Simulation summary

Cd3F2Br4 (space group I4/mmm), +1.6% biaxial strain in the (001) plane
functional: GGA-PBEsol
atomic volume: 30 Å^3/atom

Hg3S2Se (space group I-4m2, #119), in the Cd3S2Se lattice
functional: GGA-PBEsol
bulk modulus B_0: 65 GPa

Bi2SSeTe, sheet
functional: PBE+SOC
remark: doubtful
ionisation energy: 6.0 eV

yttrium gallium aluminum nitride YGaAl2N4 (space group C2/m, #12), uniaxial strain ε = -0.5% along [100]
functional: DFT-LDA
orientationally averaged effective hole mass (harmonic average): 0.460 m_0
energy difference ΔE with respect to the unstrained lattice: 0.332 meV atom⁻¹
axial stress under uniaxial loading (tensile positive): -2.139 GPa

ordered W0.25Mo0.75S1.5Se0.5 (space group Cm, #8), under an applied pressure of 2 GPa
functional: r2SCAN+D3(BJ)
remark: doubtful
conduction-band effective mass: 0.55 m_0

titanium zirconium oxide Ti2ZrO6 (space group Immm, #71)
functional: GGA-PBEsol
remark: doubtful
conduction-band effective mass: 1.21 m_0

Cu-Ir-Pt compound Cu6Ir3Pt (space group P-6m2, #187), +2.4% (0001) biaxial strain, out-of-plane dimension fixed
functional: PET-OMAD-S (machine-learned potential)
energy difference ΔE with respect to the unstrained lattice: 23.54 meV atom⁻¹
mean in-plane normal stress in the tension-positive convention: 11.28 GPa

SnTiC2 (space group R-3m)
functional: WC
calculated bandgap energy: 0.0 eV

hexagonal diamond Sn
functional: PET-OMAD-S (machine-learned potential)
Voigt–Reuss–Hill shear modulus: 16.65 GPa
aggregate Young's modulus Y (VRH): 43.95 GPa
single-crystal elastic constant C11: 63.12 GPa
single-crystal elastic constant C12: 30.57 GPa
single-crystal elastic constant C13: 26.99 GPa
single-crystal elastic constant C33: 70.18 GPa
measured: Sn (I41/amd): shear modulus = 17.2 GPa, Young's modulus = 50 GPa (293 K, annealed)

HgMnSSe (space group R3m), on the lattice of CdMnSSe
functional: GGA-PBEsol
calculated bandgap energy: 0.0 eV

scandium aluminum nitride ScAl2N3 (space group P3m1, #156), biaxial ε_∥ = +1%, (0001) plane
functional: PBE0
calculated bandgap energy: 4.9 eV

ordered CdCl0.5Br1.5, 2D sheet
functional: GGA-PBEsol
E_vac − E_CBM: 3.6 eV